DFT results

With DFT (PBEsol), we obtain for the band of the O-O stretch of OH bonded to Hf and O (one mode per cell) at the reacting site after the step O-HfCl3* + H2O2 → O-HfCl2(OOH)* + HCl (earlier: HfCl4 binds at O-H and loses Cl as HCl) on (101) surface of α-cristobalite SiO2 with 4.9 Q³ silanols/nm² (1.6 nm² per periodic cell) (remark: such values missed their lab check in r2SCAN+rVV10; the product may have lower forms) a harmonic wavenumber of 891 cm-1. With DFT (PBEsol), we obtain for the band of the C-C stretch of CH3 bonded to C (mixed with the symmetric N-C stretch of CH bonded to two C and N; the 3rd highest in wavenumber of 3 such; one mode per cell) at the reacting site after the step SiH3(NiPr2) → SiH3* + NiPr2* on clean (110) surface of molybdenum (1.1 nm² per periodic cell) (remark: such values missed their lab check in r2SCAN+rVV10; the product may have lower forms) a harmonic wavenumber of 755 cm-1. With rev-vdW-DF2, we obtain for the band of the Mo-O stretch of O bonded to Mo and Ru (one mode per cell) at the reacting site after the step MoO2Cl* → MoO2* + Cl* (earlier: MoO2Cl2 dissociates at its bond to Cl) on clean (0001) surface of ruthenium (1.0 nm² per periodic cell) (remark: such values missed their lab check in r2SCAN+rVV10; the product may have lower forms) a harmonic wavenumber of 731 cm-1. Calculations on N on O's site next to Sn on Hf's site in monoclinic HfO2 [P21/c] (charge +2, at a 3-fold site of O, C1 symmetry, local vibrational mode: the only one, mainly a stretch of O-N) with HSE06 at r²SCAN's lattice (remark: its lab check passed, but had no case like this) yield a harmonic wavenumber of 1051 cm-1. With rev-vdW-DF2, we obtain for the band of the bend of GeH bonded to three Si (2 modes per cell) at the reacting site before the step Cl* + H* → HCl(g) (at an adatom and the nearest rest atom (Si-Cl and Ge-H)) on otherwise clean Si(111)-2×2 with adatoms (1.5 nm² per periodic cell) a harmonic wavenumber (intensity-weighted mean) of 553 cm-1. With rev-vdW-DF2, we obtain for the band of the rock of CH3 bonded to Al (the lower in wavenumber of 2 such; one mode per cell) at the reacting site after the step AlMe2* → AlMe* + Me* (earlier: AlMe3 monomer dissociates at its bond to Me) on clean amorphous InGaZnO4 surface (1.2 nm² per periodic cell) (remark: such values missed their lab check in r2SCAN+rVV10; one small patch, and a learned potential made the glass; the product may have lower forms) a harmonic wavenumber of 636 cm-1. With rev-vdW-DF2, we obtain for the band of the antisymmetric Hf-Cl stretch of Cl bonded to Hf (mixed with the Hf-N stretch of NH2 bonded to Hf and Si; one mode per cell) at the reacting site after the step N-H* + HfCl4 → N-HfCl3* + HCl on amorphous Si3N4 with surface NH2 (4.3 nm⁻²) and NH (4.3 nm⁻²) (1.2 nm² per periodic cell) (remark: such values missed their lab check in r2SCAN+rVV10; one small patch, and a learned potential made the glass; the product may have lower forms; less sure, as it couples to atoms that were held) a harmonic wavenumber of 349 cm-1. Calculations on the Si_Zr-O_i complex in m-ZrO2 (charge -2, at a 3-fold site of O, C1 symmetry, local vibrational mode: the highest of 3, mainly a stretch of O-Si) with r2SCAN meta-GGA (remark: its lab check passed, but had no case like this) yield a harmonic wavenumber of 966 cm-1, a harmonic wavenumber (72-site cell, one k-point) of 991 cm-1, a harmonic wavenumber (³⁰Si in place of ²⁸Si at the defect's Si) of 960 cm-1 and a harmonic wavenumber (¹⁸O in place of ¹⁶O at an O 1.63 Å from the defect's Si) of 934 cm-1. Calculations on the Mg_Ga-F_i complex in alpha-GaN (charge 0, Cs symmetry, local vibrational mode: the 3rd highest of 6, mostly of atoms other than the defect's F and Mg) with HSE06 at r²SCAN's lattice (remark: may lie within the host's longitudinal optical band) yield a harmonic wavenumber of 750 cm-1. With r2SCAN meta-GGA, we obtain for the P_Ge-O_i complex in zinc blende Si0.5Ge0.5 [F-43m] (an ordered alloy, charge +1, Cs symmetry, local vibrational mode: the 2nd highest of 7) a harmonic wavenumber of 513 cm-1, a harmonic wavenumber (64-site cell, one k-point) of 508 cm-1, a harmonic wavenumber (¹⁸O in place of ¹⁶O at the defect's O) of 503 cm-1 and a harmonic wavenumber (³⁰Si in place of ²⁸Si at a Si 1.60 Å from the defect's O) of 506 cm-1.